At the DFT-PBEsol level, ZnWSe4 (space group C2/c) shows an electronic density of states near the Fermi level (within about 0.4 eV) of 0.298 states/eV per atom.
According to DFT-r2SCAN, La₂Co₃Ni (space group R3̄m) (remark: doubtful: it relaxed to a cell whose proportions differ from the given one's by over 8%) has an electronic density of states near the Fermi level (within about 0.4 eV) of 0.615 states/eV per atom, a degree of spin polarisation around EF of -22.52 %, a G_VRH of 29.82 GPa, a Young's modulus (Voigt–Reuss–Hill average) of 80.21 GPa, a c11 of 155.4 GPa and a c12 of 93.70 GPa.
According to HISS, SrZn₂Si₂N (space group Fmmm) has an electronic density of states near the Fermi level (within about 0.4 eV) of 0.157 states/eV per atom and a maximum phonon frequency at Γ (simulation cell) of 1075 cm^-1.
At the r²SCAN+rVV10+SOC level, Nb₃S₂ (space group I4/mmm) shows an electronic density of states near the Fermi level (within about 0.4 eV) of 0.523 states/eV per atom.
At the WC level, orthorhombic nickel germanide (space group Pnma) shows an electronic density of states near the Fermi level (within about 0.4 eV) of 0.332 states/eV per atom.
At the r²SCAN+SOC level, Al3SnCu2 (space group Fmm2) shows an electronic density of states near the Fermi level (within about 0.4 eV) of 0.260 states/eV per atom and an energy relative to the composition-weighted average of Al₂Cu and Sn₂Cu in their I4/mcm forms of 50.57 meV/atom.
At the DFT-HSE06 level, Pd₂Ag₂Al (space group Fmmm) shows an electronic density of states near the Fermi level (within about 0.4 eV) of 0.232 states/eV per atom.
According to DFT-HSE06, cubic perovskite BaNbO₃ has an electronic density of states near the Fermi level (within about 0.4 eV) of 0.215 states/eV per atom.
According to DFT-HSE06, NaLi₂O₉ (space group Imm2) has an electronic density of states near the Fermi level (within about 0.4 eV) of 0.202 states/eV per atom.
According to AM05, Ti₃VC₂ (space group R3̄m) has an electronic density of states near the Fermi level (within about 0.4 eV) of 0.672 states/eV per atom.
At the DFT-PBEsol level, BaSc₃Al₈ (space group P3m1) shows an electronic density of states near the Fermi level (within about 0.4 eV) of 0.591 states/eV per atom, a G_VRH of 42.67 GPa, a Young's modulus (Voigt–Reuss–Hill average) of 106.8 GPa, a c11 of 139.4 GPa, a c12 of 35.87 GPa and a c13 of 53.88 GPa.
According to DFT (LDA), TiAg (space group P3̄m1) ((4+4) SL) has an electronic density of states near the Fermi level (within about 0.4 eV) of 0.854 states/eV per atom.
According to DFT-PBEsol, Zr2NbVW2 (space group C2/m) has an electronic density of states near the Fermi level (within about 0.4 eV) of 1.114 states/eV per atom, a maximum phonon frequency at Γ (simulation cell) of 316.2 cm^-1 and an energy relative to the composition-weighted average of ZrNbW and ZrVW in their Imma forms of 6.3 meV/atom.
At the DFT-r2SCAN level, Ge4Sn2SiC (space group Pm) shows an electronic density of states near the Fermi level (within about 0.4 eV) of 0.184 states/eV per atom, a maximum phonon frequency at Γ (simulation cell) of 520.3 cm^-1 and an energy relative to the composition-weighted average of Ge₄Si₃C and Ge₄Sn₃C in their Pm forms of 85.09 meV/atom.
At the DFT-PBEsol level, Y₄Cu₃Ir (space group Im3̄m) shows an electronic density of states near the Fermi level (within about 0.4 eV) of 0.670 states/eV per atom and an energy relative to the composition-weighted average of YIr and YCu in their Pm3̄m forms of -29.15 meV/atom.
At the mBEEF level, Ag₆SbAsO₈ (space group P23) shows an electronic density of states near the Fermi level (within about 0.4 eV) of 0.315 states/eV per atom.